Calculated properties

Li4TaN3 (space group Ibca) by DFT (r2SCAN) => bulk modulus 90 GPa
MnScInSe<sub>3</sub> (space group Cmcm) by r²SCAN+rVV10 => bulk modulus 32 GPa
CoAu<sub>2</sub>F<sub>8</sub> (space group C2/m) by r²SCAN+U+rVV10 => bulk modulus 74 GPa
MnRuSn4 (space group I422) by DFT (r2SCAN) => bulk modulus 96 GPa
Li3Tl (space group Fm-3m) by DFT (r2SCAN) => bulk modulus 25 GPa
YbRh<sub>3</sub>B<sub>2</sub> (space group P6/mmm) by DFT (r2SCAN) => bulk modulus 216 GPa
WCoP<sub>8</sub> (space group P-31c) by DFT (r2SCAN) => bulk modulus 160 GPa
EuMgF4 (space group Cmcm) by DFT (r2SCAN) => bulk modulus 56 GPa
La<sub>3</sub>Ge<sub>3</sub>Si (space group Imm2) by DFT (r2SCAN) => bulk modulus 73 GPa
Rh<sub>6</sub>IrPt (space group P4/mmm) by DFT (r2SCAN) => bulk modulus 293 GPa
TaWRh<sub>6</sub> (space group P4/mmm) by DFT (r2SCAN) => bulk modulus 300 GPa
NbV<sub>3</sub>Mo<sub>2</sub> (space group P4/mmm) by DFT (r2SCAN) => bulk modulus 212 GPa
Y8Si3Te3S (space group R-3m) by r²SCAN+rVV10 => bulk modulus 65 GPa
Cu5Si2S7 (space group Cc) by DFT (r2SCAN) => bulk modulus 87 GPa
TiFe<sub>5</sub>Al<sub>4</sub> (space group P4/mmm) by DFT (r2SCAN) => bulk modulus 139 GPa
Ba<sub>2</sub>Pd<sub>4</sub>AgGe<sub>3</sub> (space group P-4m2) by DFT (r2SCAN) => bulk modulus 84 GPa
Mg4Ir7Ge6 (space group Im-3m) by DFT (r2SCAN) => bulk modulus 178 GPa
La<sub>2</sub>Co<sub>3</sub>Si<sub>5</sub> (space group Ibam) by DFT (r2SCAN) => bulk modulus 126 GPa
Y8CTe3S3 (space group R-3m) by r²SCAN+rVV10 => bulk modulus 72 GPa
Fe<sub>2</sub>CoSn<sub>3</sub> (space group Cmmm) by DFT (r2SCAN) => bulk modulus 93 GPa
Sc<sub>3</sub>Ir<sub>4</sub>Ga (space group Pmmm) by DFT (r2SCAN) => bulk modulus 193 GPa
ZrIrZn (space group Cmcm) by DFT (r2SCAN) => bulk modulus 172 GPa
SrLaRu<sub>2</sub>Ge<sub>2</sub> (space group P4mm) by DFT (r2SCAN) => bulk modulus 55 GPa
antiperovskite Co<sub>3</sub>InN by DFT (r2SCAN) => bulk modulus 215 GPa